Computed values

1. gas-phase ion-pair formation e⁻ + Pt(MeCp) → Pt⁻ + MeCp⁺ + e⁻: B2GP-PLYP-D3(BJ)//ωB97X-D3(BJ) (remark: not checked against measurements; a ground state's spin is unsure) 0 K thermochemical limit for the reaction 8.69 eV
2. intermediate in the aqueous cleavage of the Si-O bond of Si(OH)3-OB(OH)3⁻ (a cluster model of borosilicate glass) by OH⁻, 3 further explicit waters, etchant at 1 mol/L, associative path; at this point: adduct: B3LYP-D4/C-PCM (remark: continuum solvation is poor at so high a charge) internuclear distance of the scissile Si–O bond to the leaving group 1.662 Å
3. a-InGaZnO (In:Ga:Zn = 1:2:1), H atom (neighbours Zn at 1.72 Å (which has 4 O); nearest O at 2.29 and 2.31 Å) with the most spin in its sphere at interstitial H (charge 0; as H on metal; nearest metals Zn at 1.7 Å, Ga at 2.3 Å, Ga at 2.6 Å, Ga at 2.9 Å and Ga at 3.0 Å): DFT (r2SCAN) (remark: a learned potential made the glass; this form is never the stable one in HSE06) s-projected atomic spin population (PAW sphere) 0.264 electrons
4. conversion of adsorbed CH2CHCHCH2 and adsorbed oxygen into adsorbed CH2CHCCH2 and adsorbed OH on Mo(110): rev-vdW-DF2 C–H distance in the transition state, breaking bond 1.59 Å, H-O bond length in the transition state (forming bond) 1.28 Å, ν_imag of the transition state (magnitude, slab frozen) 1554 cm^-1, net adsorbate charge at the transition state from Bader analysis -2.03 e, ΔZPE‡ (forward) -0.12 eV
5. aminated m-HfO2(001) surface with bridging NH2 and bridging OH coverages of 3.8 and 3.8 nm⁻², respectively, N atom (bonded to 2 H and C, and to Hf of the surface; donating an H bond to O) of intact adsorbed aniline, coverage 0.95 × 10¹⁴ cm⁻²: PBEsol ΔSCF on r2SCAN+rVV10 geometries (remark: its lab check passed, but had no case like this; the surface is metastable, as it has a lower form) N 1s core-level binding energy (CLBE, from the surface's pre-adsorption vacuum level, aligned to one measured peak) 404.40 eV
6. InGaZnO4 in the amorphous state, O atom (bonded to 2 In and 1 Ga; 3.18 Å from the defect) at interstitial H (charge -1; as a hydroxyl; nearest metals Zn at 2.2 Å, Ga at 2.2 Å, Ga at 2.6 Å, Zn at 2.8 Å and In at 3.1 Å): LAK on r2SCAN geometries (remark: such values missed their lab check; a learned potential made the glass; metals trap two of the electrons, and in HSE06 such forms are almost never as stable as charge +1; includes a lasting rearrangement of the glass) C_Q(¹⁷O) 4.94 MHz
7. c-BN, H replacing N: hybrid DFT (HSE06) nearest-neighbour H–N distance, charge state -2 1.04 Å, displacement of H from the lattice site in charge state -2 1.94 Å
8. antipolar Pbca ZrO2 (100) slab in vacuum (6 cation layers), indices referred to a 10.1 × 5.3 × 5.1 Å cell, 1 × (2 N substituting for 3 O) per 27 Å² surface cell on each side: r2SCAN+rVV10 (remark: not checked against measurements) surface energy per unit area (mean of both faces, relative to the crystal and free NH3 and H2O at 0 K) 5.14 J/m2, energy with respect to the bulk monoclinic (P21/c) phase and isolated NH3 and H2O molecules at 0 K 1451.6 meV per cation, E(parent bulk) − E(monoclinic P21/c bulk) 21.0 meV per cation, net energy cost per swap of 3 O in the bare film for 2 N, supplied by NH3 with loss of H2O (negative if downhill) 5.046 eV, abs. face-to-face vacuum-level offset 0.00 eV, IE shift vs. bare film (from bulk E_v, avg. of both faces) -1.64 eV
9. WOF4 + SiH2 → WO(SiH2F)F3 (insertion, gas phase): ωB97X-D3(BJ) r(W–F) of the reacting bond in the first reactant 1.85 Å, Mayer's bond order for the reacting tungsten-fluorine bond in the first-listed reactant 1.02, Hirshfeld atomic charge on tungsten in reactant 1 1.01 e
10. a-InGaZnO (In:Ga:Zn = 5:1:6), O atom (bonded to 2 In and 1 Ga; 2.90 Å from the defect) at interstitial H (charge +1; as a hydroxyl; nearest metals In at 2.6 Å, In at 2.6 Å, In at 2.7 Å, In at 2.8 Å and Zn at 3.5 Å): DFT (r2SCAN) (remark: such values missed their lab check; a learned potential made the glass; includes a lasting rearrangement of the glass) C_Q(¹⁷O) 5.66 MHz, electric field gradient asymmetry parameter 0.14
11. otherwise bare Si(001)-(2×1) strained −3.0% in plane, reaction SiH2* → SiH* + H* (decomposition of an adsorbed fragment; the group's H moves to a surface Si atom that is bonded to its site) bridging neighbouring atoms of two dimers in one row (Si and Si), surface supercell of 2.22 nm²: r2SCAN+rVV10 transition-state interatomic distance of the H–Si bond made in the reaction 1.71 Å, R(Si-H) in the transition-state geometry, bond broken 1.79 Å, lower bound on the magnitude of the imaginary frequency at the transition state 219 cm^-1
12. Si–H bond-breaking reaction of the model silicon cluster SiH(SiH3)2-H with NH2O⁻ in water, 3 extra explicit H2O, [etchant] = 1 M, associative pathway: ωB97M-V/C-PCM//B3LYP-D4 (remark: this method missed its lab check) ΔG of the reactant complex vs. separated reactants (25 °C) 21.5 kJ/mol, ΔG_TS1 relative to the sum of the isolated reactants (Si–O bond making, T = 25 °C) 22.8 kJ/mol, ΔG_IM relative to the sum of the isolated reactants (adduct intermediate, T = 25 °C) 6.1 kJ/mol, Gibbs free energy of TS2 (Si–H bond cleavage with H transfer) relative to the separated reactants at 25 °C 67.5 kJ/mol, relative free energy of the product complex (PC) at 25 °C, with the sum of the isolated reactants set to zero -53.7 kJ/mol
13. bare Ru(0001) surface, tricarbonyl(2,3-dimethylbutadiene)ruthenium adsorbed on a full inhibitor layer of pyridine (bound by pyridine → pyridine*; 2.5 per nm²), less one molecule per cell,, supercell area of 1.57 nm²: optB88-vdW//r2SCAN+rVV10 (remark: not checked against measurements) molecular ΔE_ads (negative for binding) -3.13 eV
14. In2O3 in the amorphous state, In atom (bonded to 4 O at 2.04 to 2.12 Å), pristine structure from quench run 3: HSE06 on r2SCAN geometries (remark: such values missed their lab check, which had only other elements; a learned potential made the glass) ¹¹⁵In NMR quadrupolar coupling parameter C_Q 195 MHz
15. surface reaction Al(C2H5)3Cl(ads) + Ta(CH3)3Cl(ads) → Ta(C2H5)(CH3)3Cl(ads) + Al(C2H5)2Cl(ads) on Al-terminated Al3Ta(110): r2SCAN+rVV10//rev-vdW-DF2 (remark: the same calculation in rev-vdW-DF2 missed its lab check; the barrier may be too low, as DFT didn't follow the whole path; a much lower path may exist; an earlier saddle may be higher) E_act vs. separately adsorbed reactants 1.95 eV
16. coincidence interface of Rh(111) with TiN(001), 16:11 lattice match, 4.3° rotation, strains of 2.4% and -0.8% in TiN: r2SCAN+rVV10 (remark: the same calculation in r2SCAN missed its lab check; an idealized interface) work of adhesion 2.82 J/m2
17. T-phase (P4mm) KNbO3 (001) layer between two grounded Rh (001) contacts, 17 cation planes thick, ending in NbO2, fcc Rh strained to fit the film, abrupt single-domain model: PBEsol on r2SCAN+rVV10 geometries (remark: the same calculation in r2SCAN+rVV10 missed its lab check; sensitive to the k-mesh; carriers spilled into the film in r2SCAN+rVV10, so barriers and fields reflect a pinned band edge, not the interface; includes any change in the interface's bonding) n-type Schottky barrier for P away from the electrode relative to P toward it 0.53 eV
18. perovskite SrTiO3 with 4 Ca for Sr in 8 formula units, one quasi-random cell, (001) film clamped to the lattice of SrMoO3, space group Pm, pseudocubic axes a ≤ b, single domain at 0 K and fixed strain: DFT (PBEsol) (remark: the same calculation in r2SCAN+rVV10 missed its lab check; the perovskite cell's tilts and polarity may come from its cation order; for one orientation of the dopants; the cell is polar, so this may be a frozen ferroelectric's response; omits the quantum motion that keeps real SrTiO3 non-polar) average static dielectric constant 50.6, through-thickness static relative permittivity 58.2, zero-frequency relative permittivity along a 32.3, static dielectric constant along b 61.3, static permittivity parallel to the c axis 58.2
19. the gas-phase ion-pair formation e⁻ + GeEtCl3 → GeEtCl2⁺ + Cl⁻ + e⁻: r2SCAN-D4//ωB97X-D3(BJ) (remark: not checked against measurements) 0 K thermochemical limit for the reaction 7.96 eV
20. amorphous TiO2 surface bearing 4.1 OH groups per nm², reaction O-H* + Hf(MeCp)2Me(OMe) → O-Hf(MeCp)2Me* + MeOH (Hf(MeCp)2Me(OMe) = methoxo(methyl)bis(methylcyclopentadienyl)hafnium), supercell area of 1.46 nm²: HSE06-D3(BJ)//r2SCAN+rVV10 (remark: not checked against measurements; one patch of a glass that a learned potential made) reaction energy to the adsorbed products, relative to the separated reactants -1.69 eV, reaction energy between isolated reactants and isolated products -1.50 eV, ΔE_des (gaseous product) 0.18 eV
21. an isolated pair of neutral K and Sr atoms, lowest electronic state found, relative to the separate atoms: scalar-relativistic ωB97M-V (remark: not checked against measurements) energy relative to the separated atoms at R = 3.25 Å 0.484 eV, energy relative to the separated atoms at R = 3.5 Å 0.188 eV, energy relative to the separated atoms at R = 3.75 Å 0.016 eV, energy relative to the separated atoms at R = 4 Å -0.071 eV
22. bare TiSi2(001) in the C54 phase, reaction Hf(NMe2)4 → Hf(NMe2)3* + NMe2* (Hf(NMe2)4 = tetrakis(dimethylamido)hafnium) at a full inhibitor layer of aniline (bound by aniline → C6H6N* + H*; 4.5 per nm²), lateral cell area 1.57 nm², under 10 Pa of gas: transition-state theory on optB88-vdW//r2SCAN+rVV10 (remark: not checked against measurements; from a constrained structure, not a true saddle; other bonds change too; the slab has a lower form; with estimated vibrations) log10 of the surface reaction rate constant relative to the adsorbed state, k in s⁻¹, T = 250 °C -37.7
23. Sc-doped m-HfO2 (P21/c), 6.25 cat% Sc, with 1.56% compensating O vacancies, in-plane cell vectors of the polar phase's (001) plane scaled by 0% biaxial strain, own orientation of lowest energy, one special quasi-random Hf30Sc2O63 cell: r2SCAN+rVV10 (remark: not checked against measurements) pseudocubic lattice parameter, shortest axis 5.019 Å, intermediate pseudocubic lattice parameter 5.224 Å, long-axis lattice parameter of the pseudocubic cell 5.250 Å
24. B in place of one Si atom 5.1 Å below the Si/Ti-terminated Ti5Si3(0001) surface: r2SCAN+rVV10 on rescaled rev-vdW-DF2 geometries (remark: the same calculation in rev-vdW-DF2 missed its lab check on pure metals; the slab may have a lower magnetic state) substitution energy of B for Si (B referenced to gas-phase BH3 minus 3/2 H2, Si to solid Si) 0.23 eV
25. gas-phase dissociative electron attachment e⁻ + SiHMeCl → SiHMe + Cl⁻: ωB97M-V//ωB97X-D3(BJ) (remark: not checked against measurements) 0 K thermochemical limit for the reaction 0.08 eV
26. free-standing (001) slab of polar orthorhombic (Pca21) Hf0.5Zr0.5O2 with 4 cation layers, polar c axis, layer-by-layer Hf/Zr ordering, OH⁻ and H⁺ adsorbed on the positive and negative faces respectively, each at 1 per 26 Å²: r2SCAN+rVV10 (remark: not checked against measurements) surface stress along the 5.04 Å cell edge (tensile positive) 1.88 N/m, transverse surface stress (90° to the 5.04 Å cell axis, tensile > 0) -0.67 N/m, magnitude of the shear component of the surface stress along the 5.04 Å axis 2.51 N/m
27. bare Co(0001) surface, trimethylaluminium adsorbed, lateral cell area 0.84 nm², under 10 Pa of gas: transition-state theory on optB88-vdW//r2SCAN+rVV10 (remark: not checked against measurements; a lower, reacted state exists; the adsorbed molecule has a nearly broken bond) log10 θ_mol,eq (fractional, non-reactive) at 250 °C -1.7
28. gaseous MnC5O5 in the saturated vapor over solid Mn2(CO)10, molecular crystal in the C2/c structure, primitive cell of 2 formula units: rev-vdW-DF2 (remark: this method missed its lab check on differences between like compounds; melting and decomposition are ignored; this method overstates metal-organics' vapor pressures, on average over tenfold; this functional's sublimation energies depend on the pseudopotentials) mol. frac. at temp. where VP is 1 Torr 5.7e-09
29. gas-phase ion-pair formation e⁻ + SnMe3(NC4H8) → SnMe3⁻ + NC4H8⁺ (rearranged) + e⁻, ligand: pyrrolidino: ωB97M-V//ωB97X-D3(BJ) (remark: not checked against measurements) 0 K thermochemical limit for the reaction 6.32 eV
30. single gas-phase pair of neutral N and Au atoms, pair energy minus the sum of the isolated-atom energies, lowest state found: scalar-relativistic LDA (remark: not checked against measurements) energy relative to the separated atoms at R = 1.8 Å -3.274 eV
31. reaction Ir(acac)3* + H* → Ir(acac)2* + Hacac* on Al/Ir-terminated IrAl(110), Hacac: acetylacetone (enol), acac: acetylacetonate: rev-vdW-DF2 (remark: this method missed its lab check; the path may rise further; only an estimate, as no saddle converged) E_act vs. separately adsorbed reactants 1.09 eV
32. intermediate in the aqueous oxidation of the Si-C bond of SiF3-CH3 (a cluster model of a low-k organosilicate) by H2O2, 3 further explicit waters, etchant at 1 mol/L, multistep oxidation; at this point: adduct: ωB97M-V/SMD//B3LYP-D4 Wiberg index of the scissile Si–C bond to the leaving group 0.78, charge of the central Si in Knizia's intrinsic atomic orbital scheme 1.92 e, IAO charge q(C) of the leaving atom -0.94 e, WBI of the newly formed Si–O bond 0.46